- diamond cubic Si in Fd-3m, cubic, native silicon interstitial complexed with indium on a lattice site (Si_i–In_Si), global-minimum configuration found for each charge state: DD-r2SCAN relaxation volume in charge state +1 with the Fermi level at the valence band maximum 20.7 Å³, relaxation volume of the defect with charge +1, electron chemical potential at the CBM 18.0 Å³, slope of defect formation energy vs. (001) biaxial tensile strain, charge state +1, Fermi level at VBM -162 meV/%, strain derivative of the defect formation energy for uniaxial stress along [110] (tensile strain positive), charge state +1, EF at the VBM, minimum over defect orientations -111 meV/%, max. dE_f/dε over orientations (uniaxial stress ∥ [110], tensile ε > 0, q = +1, EF = E_VBM) -41 meV/%
- outward O diffusion at the Si-terminated (112) surface of tetragonal WSi2, O coverage 9.7 atoms/nm² (8 per cell), most weakly bound atom moving from its most stable subsurface site (depth ≤ 2.15 Å) to its most stable surface site, the rest staying adsorbed: rev-vdW-DF2 (remark: not checked against measurements; the layer reconstructs the surface, and other reconstructions may be lower; metastable, as a structure with another adatom moved lies lower) Ea (overall, without ZPE) 0.15 eV, ZPE-corrected barrier minus uncorrected barrier -0.03 eV, prefactor of the rate constant at 300 °C 8.3e+12 s⁻¹
- amorphous InGaZnO4 with a surface OH density of 6.9 nm⁻², N atom (in C8H25N4Sn; bonded to 2 C and Sn, and to Ga of the surface) of reacted Sn(NMe2)4 (turned into C8H25N4Sn (with H from the slab, on Ga and O)), adsorption density 0.86 nm⁻²: r2SCAN+rVV10 (remark: one small patch, and a learned potential made the glass; the surface is metastable, as it has a lower form; other products may be lower) shortest N–C bond 1.47 angstrom, d_max(N–C) 1.48 angstrom, N–Sn bond length 2.20 angstrom, N–Ga bond length to the surface 2.01 angstrom, Δz above the uppermost heavy atom of the adsorbate-free surface 1.2 angstrom
- Al(tBu)3 adsorbed on α-cristobalite SiO2(101) with 4.9 single silanols per nm², molecularly adsorbed at 0.61 per nm²: RPBE-D3//r2SCAN+rVV10 (remark: the same calculation in r2SCAN+rVV10 missed its lab check) adsorption energy E_ads (negative = exothermic) -1.20 eV
- elementary step BH3* → BH2* + H* on (CH3)3CN-covered Mo(110) with 2.9 preadsorbed (CH3)3CN per nm², supercell area of 1.75 nm²: harmonic transition-state theory on optB88-vdW//rev-vdW-DF2 (remark: the same calculation in rev-vdW-DF2 missed its lab check on clean surfaces' barriers; the barrier may be too high, as the path starts above the reactants' lowest state) log10 kf(200 °C) in s⁻¹ 9.6, log10 kf(300 °C) in s⁻¹ 10.3, log10 kf(400 °C) in s⁻¹ 10.8, log10 of the site-normalized backward rate constant in s⁻¹ at unit coverages, 300 °C 7.3
- wz-GaN with a cation-site B concentration of 16.7%, (0001) film, -1% epitaxial strain, one Ga40B8N48 SQS supercell, single-domain state: r2SCAN (remark: the same calculation in r2SCAN+rVV10 missed its lab check; functionals disagree widely) clamped-film piezoelectric coefficient d33,f along the film normal -0.12 pm/V
- monoclinic HfO2 in P21/c, monoclinic, tantalum-for-hafnium substitution (TaHf), total magnetic moment 1 μB for q = 0 and 2 μB for q = -1: HISS (remark: such values missed their lab check) vertical defect-to-conduction-band transition energy, initial charge -1 1.67 eV
- Si-H bond oxidation by HO2⁻ in water (Si cluster model SiH2(SiH3)-H), microsolvated by 3 additional H2O, c(etchant) = 1 mol/L, oxidation in multiple steps: DLPNO-CCSD(T)/CBS//B3LYP-D4 plus ωB97M-V/SMD solvation (remark: this method missed its lab check) Δ‡G at 25 °C (greatest increase from the reactants or any preceding local minimum) 70.5 kJ mol⁻¹, lg(k/s⁻¹) per bond from Eyring theory at 25 °C and c(etchant) = 1 mol/L 0.4
- clean Ru(0001) surface, reaction hexyne → C6H9* + H* (by C-H scission; hexyne = 3-hexyne), A = 1.01 nm², P = 10 Pa: transition-state theory on rev-vdW-DF2//r2SCAN+rVV10 (remark: this method missed its lab check on sticking probabilities; assumes that the H is carried off) log10 of net reaction events per site per second at 150 °C, disregarding competing reactions 4.5, log10 of net reaction events per site per second at 250 °C, disregarding competing reactions 4.4, log10 of net reaction events per site per second at 350 °C, disregarding competing reactions 4.4, log10 of net reaction events per site per second at 450 °C, disregarding competing reactions 4.3
- amorphous In-Ga-Zn oxide (In:Ga:Zn = 4:2:3), In atom (with a share of the trapped electrons; neighbours O at 2.12, 2.24, 2.30, 2.47 and 2.52 Å; nearest metal In at 3.07 Å; 2.64 Å from the defect) at interstitial H (charge -1; as a hydroxyl; nearest metals In at 2.3 Å, Zn at 2.5 Å, In at 2.6 Å, Zn at 2.8 Å and In at 2.9 Å): r2SCAN (remark: such values missed their lab check, which had only other elements; a learned potential made the glass; metals trap two of the electrons, and in HSE06 such forms are almost never as stable as charge +1; includes a lasting rearrangement of the glass) ¹¹⁵In NMR quadrupolar coupling parameter C_Q -253 MHz, quadrupolar asymmetry 0.22
- the reaction CH3C(CH3)N* + O* → CH3C(CH2)N* + OH* on W(110): harmonic transition-state theory on RPBE//rev-vdW-DF2 200 °C forward rate constant per site at unit coverages, log10(k/s⁻¹) -1.5, 300 °C forward rate constant per site at unit coverages, log10(k/s⁻¹) 0.9, 400 °C forward rate constant per site at unit coverages, log10(k/s⁻¹) 2.7, log10 of the site-normalized backward rate constant in s⁻¹ at unit coverages, 300 °C 7.4
- gas-phase reaction CoHCl → Co + HCl: ωB97M(2)//PBE0-D3(BJ) (remark: not checked against measurements) enthalpy of activation, ΔH‡, at T = 298 K for one step 221.6 kJ mol⁻¹